Calculated properties

In substituting for Sn in SnSi3O8 [Immm] (1 in 4) was studied in WC (remark: doubtful: it includes the strain energy of another functional's geometry), where its substitution energy equals 1.94 eV.
Within SCAN, P_Si in Ge7Si [P3m1] (1 out of 4) (remark: doubtful: it includes the strain energy of another functional's geometry) is found to have a substitution energy of 0.42 eV.
Hf substituting for Zr (site 1 of 2) in Zr2GeSiO8 [I-4] (1 in 8) was studied in PET-OMat-S+D3(BJ) (machine-learned potential), where its substitution energy equals -0.32 eV.
Mo_Hf in HfAl3 [C2/m] (1 out of 8) was studied in DFT (PBEsol), where its substitution energy equals 1.11 eV.